Computed values

compound	symmetry	system	functional	remark	thermopower S with 1e+18 carriers/cm³ at 900 K [μV K⁻¹]	thermopower S with 1e+19 carriers/cm³ at 900 K [μV K⁻¹]	thermopower S with 1e+20 carriers/cm³ at 900 K [μV K⁻¹]	thermopower S with 1e+21 carriers/cm³ at 900 K [μV K⁻¹]
Nb8SrO14	Pbam	n-type conduction	HSE06 + spin-orbit coupling	-	-464	-458	-275	-99
ZnCdSe2	P-4m2	holes in the valence band	HSE06 + spin-orbit coupling	-	662	465	277	127
Cu2CdSnTe4	I-42m	holes	r2SCAN + spin-orbit coupling	The undoped crystal's own electrons and holes change the coefficient by 10 μV/K or more up to 10¹⁹ per cm³ at 300 K, up to 10²⁰ at 600 K and up to 10²⁰ at 900 K, and the second set's often at heavier doping and lower temperature too. Those values, of which some even have their sign reversed, hang on the gap, and on giving electrons and holes the same relaxation time. r2SCAN usually makes a gap too narrow. HSE06 gives these bands a gap of 0.51 eV	-39	-16	140	97
ScB3O6	C2	holes	r2SCAN + spin-orbit coupling	-	746	547	350	159
AsS2	P21	holes	r2SCAN + spin-orbit coupling	-	685	488	294	119
PbZrO3	R-3c	electrons	r2SCAN + spin-orbit coupling	-	-681	-483	-291	-131
MgCs2H4	I4/mmm	holes in the valence band	r2SCAN + spin-orbit coupling	-	782	583	385	188
SrBi2Ta2O9	I4/mmm	electrons	HSE06 + spin-orbit coupling	-	-658	-460	-262	-80